When Cs8Pb3Sn2S4 (P1, No. 1) is calculated with r2SCAN+rVV10, the density ρ is 4.74 g cm⁻³, the energy relative to competing phases is 59 meV per atom and the energy of cohesion is 2.91 eV per atom.